We ran r²SCAN+rVV10 on a silicon dangling bond backed by two Si and one Ge near the interface of SiO₂ on Si₀.₅Ge₀.₅(001) biaxially strained to Si (0.8 Å into the Si0.5Ge0.5 from interface 2, total charge 0, reaction: Si• + HCl → Si-Cl + H) (remark: one path at one site in one model; a route with other bond changes is lower; the released atom ends up bonded, not free; more than one step, with one saddle converged; not checked against measurements) and found that its energy of the transition state relative to the neutral dangling bond alone and HCl in the gas is 1.30 eV.